DFT results

Compound; Space group; Case; Theory; Remark; Result
EuOs4Pb12; #204; -; PBE+U; -; magnetic moment per atom 0.42 μB/atom
Sr2HfSnO6; #87; -1% uniaxial strain along [110]; vdW-DF; doubtful; hole effective mass (harmonic mean over directions) 2.241 mₑ
HfMoSe4; #65; -; DFT-HSE06; -; calculated E_gap 0.00 eV
Pb2HfTiO6; #25; -; DFT-PBEsol; doubtful; effective mass of electrons 1.02 mₑ